Simulation summary

Within HSE06 on r²SCAN geometries, an O atom (bonded to 1 Ga and 2 Zn; 3.65 Å from the defect) at interstitial H (charge -1; as a hydroxyl; nearest metals Zn at 2.3 Å, Zn at 2.5 Å, Ga at 2.6 Å, Ga at 2.6 Å and Zn at 2.7 Å) in amorphous In-Ga-Zn oxide (In:Ga:Zn = 1:3:6) (remark: such values missed their lab check; a learned potential made the glass; it may ionize in a larger cell; metals trap two of the electrons, and in HSE06 such forms are almost never as stable as charge +1) is found to have a C_Q(¹⁷O) of 4.91 MHz. Within LAK on r²SCAN geometries, an O atom (bonded to 1 In, 1 Ga and 1 Zn; 3.68 Å from the defect) at interstitial H (charge +1; as a hydroxyl; nearest metals Ga at 2.5 Å, In at 2.7 Å, In at 2.9 Å, Zn at 3.1 Å and Ga at 3.1 Å) in amorphous multicomponent oxide with In, Ga and Zn cations in a mole ratio of 2:3:1 (remark: such values missed their lab check; a learned potential made the glass) is found to have a C_Q(¹⁷O) of 4.46 MHz. Within LAK on r²SCAN geometries, an O atom (bonded to 2 Ga and 2 Zn; 3.75 Å from the defect) at interstitial H (charge +1; as a hydroxyl; nearest metals Zn at 2.4 Å, Ga at 2.5 Å, In at 2.7 Å, Zn at 2.8 Å and Zn at 2.9 Å) in amorphous multicomponent oxide with In, Ga and Zn cations in a mole ratio of 1:2:1 (remark: such values missed their lab check; a learned potential made the glass) is found to have a C_Q(¹⁷O) of 3.12 MHz. An O atom (bonded to 2 In and 3 Zn; 3.89 Å from the defect) at interstitial H (charge +1; as a hydroxyl; nearest metals Zn at 2.3 Å, Zn at 2.4 Å, Zn at 2.5 Å, Zn at 2.6 Å and Zn at 3.1 Å) in a-In-Zn-O (cation ratio In:Zn = 1:5) was studied in LAK on r²SCAN geometries (remark: such values missed their lab check; a learned potential made the glass), where its C_Q(¹⁷O) equals -0.98 MHz. An O atom (neighbours Zn at 1.99 Å (which has 4 O), In at 2.15 Å (5 O), In at 2.15 Å (5 O), In at 2.17 Å (6 O); 2.56 Å from the defect) at an O vacancy (charge 0; the missing O was bonded to 4 In; nearest metals In at 1.8 Å, In at 2.1 Å, In at 2.4 Å, In at 2.6 Å and In at 3.8 Å) in amorphous multicomponent oxide with In, Ga and Zn cations in a mole ratio of 3:1:1 was studied in r²SCAN (remark: such values missed their lab check; a learned potential made the glass), where its C_Q(¹⁷O) equals 2.66 MHz and its EFG asymmetry parameter η equals 0.37. An O atom (bonded to 3 In and 1 Zn at 1.87 to 2.35 Å) in a-In-Zn-O (cation ratio In:Zn = 2:1) (pristine structure from quench run 3) was studied in r²SCAN with semicore states (remark: such values missed their lab check; a learned potential made the glass), where its C_Q(¹⁷O) equals 1.90 MHz. An O atom (bonded to 1 In and 3 Zn; 2.73 Å from the defect) at an O vacancy with one H 2.2 Å away (charge -1; as H on metal; the missing O was bonded to 1 In and 3 Zn; the metals nearest to the vacant site are Zn at 1.6 Å, In at 1.9 Å, Zn at 2.1 Å, Zn at 2.2 Å and Zn at 3.2 Å) in a-In-Zn-O (cation ratio In:Zn = 1:3) was studied in LAK on r²SCAN geometries (remark: such values missed their lab check; a learned potential made the glass; the structure isn't a minimum in HSE06; it may ionize in a larger cell; metals trap two of the electrons, and in HSE06 such forms are almost never as stable as charge +1), where its C_Q(¹⁷O) equals 2.10 MHz. Within HSE06 on r²SCAN geometries, an O atom (bonded to 4 In; 3.42 Å from the defect) at an O vacancy with one H 3.7 Å away (charge -1; as H on metal; the missing O was bonded to 3 In; the metals nearest to the vacant site are In at 1.9 Å, In at 2.0 Å, In at 2.4 Å, In at 2.7 Å and Zn at 4.0 Å) in a-In-Zn-O (cation ratio In:Zn = 5:1) (remark: such values missed their lab check; a learned potential made the glass; the structure isn't a minimum in HSE06; it may ionize in a larger cell; metals trap two of the electrons, and in HSE06 such forms are almost never as stable as charge +1) is found to have a C_Q(¹⁷O) of 1.40 MHz. Within LAK on r²SCAN geometries, an O atom (bonded to 3 In; 3.08 Å from the defect) at two interstitial H from a split H2 (charge 0; as one H on metal and a hydroxyl; the metals nearest to either H are In at 1.7 Å, In at 2.7 Å, In at 2.8 Å, In at 2.9 Å and In at 3.2 Å) in a-In₂O₃ (remark: such values missed their lab check; a learned potential made the glass; includes a lasting rearrangement of the glass) is found to have a C_Q(¹⁷O) of 5.40 MHz. An O atom (bonded to 2 Ga and 1 Zn; 2.93 Å from the defect) at interstitial H (charge +1; as a hydroxyl; nearest metals Ga at 2.4 Å, Zn at 2.5 Å, Ga at 2.5 Å, Ga at 2.6 Å and Zn at 3.3 Å) in amorphous Ga-Zn oxide (Ga:Zn = 2:1) was studied in HSE06 on r²SCAN geometries (remark: such values missed their lab check; a learned potential made the glass), where its C_Q(¹⁷O) equals 5.68 MHz. An O atom (bonded to 2 Ga and 1 Zn; 3.43 Å from the defect) at an O vacancy (charge +2; the missing O was bonded to 1 Ga and 2 Zn; nearest metals Zn at 2.2 Å, Ga at 2.7 Å, Zn at 2.8 Å, Zn at 3.0 Å and Ga at 3.5 Å) in a-InGaZnO₄ (cooling rate 3 K/ps) was studied in LAK on r²SCAN geometries (remark: such values missed their lab check; a learned potential made the glass; includes a lasting rearrangement of the glass), where its C_Q(¹⁷O) equals 5.29 MHz. An O atom (bonded to 4 Zn at 1.94 to 2.30 Å) in a-Ga-Zn-O (cation ratio Ga:Zn = 1:5) (pristine structure from quench run 3) was studied in r²SCAN with semicore states (remark: such values missed their lab check; a learned potential made the glass), where its C_Q(¹⁷O) equals 1.95 MHz. Within HSE06 on r²SCAN geometries, an O atom (neighbours Ga at 1.85 Å (which has 4 O), Zn at 1.99 Å (4 O), In at 2.17 Å (6 O), In at 2.43 Å (4 O); 3.06 Å from the defect) at an O vacancy holding two H (charge 0; as two H on metals; the missing O was bonded to 3 In and 1 Ga; nearest metals Ga at 1.8 Å, In at 2.3 Å, In at 2.4 Å, In at 2.5 Å and In at 3.6 Å) in amorphous In-Ga-Zn oxide (In:Ga:Zn = 10:1:1) (remark: such values missed their lab check; a learned potential made the glass; includes a lasting rearrangement of the glass; the sign means little, as η is near 1) is found to have a C_Q(¹⁷O) of 1.90 MHz and an EFG asymmetry parameter η of 0.97. Within LAK on r²SCAN geometries, an O atom (bonded to 2 In and 2 Zn; 2.87 Å from the defect) (the lower in coupling of 2 such) at an O vacancy holding one H (charge -1; as H on metal; the missing O was bonded to 2 In and 2 Zn; nearest metals Zn at 1.9 Å, In at 2.1 Å, Zn at 2.4 Å, In at 2.5 Å and Zn at 2.9 Å) in a-In-Zn-O (cation ratio In:Zn = 1:2) (remark: such values missed their lab check; a learned potential made the glass; it may ionize in a larger cell; metals trap two of the electrons, and in HSE06 such forms are almost never as stable as charge +1; includes a lasting rearrangement of the glass) is found to have a C_Q(¹⁷O) of -2.31 MHz. An O atom (bonded to 2 In and 2 Ga; to 1 In and 2 Ga without the defect; 2.62 Å from the defect) at an O vacancy with one H 2.6 Å away (charge -1; as H on metal; the missing O was bonded to 1 In and 2 Ga; the metals nearest to the vacant site are Ga at 1.4 Å, In at 1.9 Å, Ga at 2.1 Å, Zn at 3.1 Å and Ga at 3.4 Å) in amorphous multicomponent oxide with In, Ga and Zn cations in a mole ratio of 1:4:1 was studied in r²SCAN (remark: such values missed their lab check; a learned potential made the glass; metals trap two of the electrons, and in HSE06 such forms are almost never as stable as charge +1), where its C_Q(¹⁷O) equals 3.95 MHz and its EFG asymmetry parameter η equals 0.84. Within r²SCAN with semicore states, an O atom (bonded to 2 Ga and 1 Zn at 1.86 to 2.03 Å) in amorphous Ga-Zn oxide (Ga:Zn = 1:2) (defect-free, quenched sample 6) (remark: such values missed their lab check; a learned potential made the glass) is found to have a C_Q(¹⁷O) of 5.72 MHz.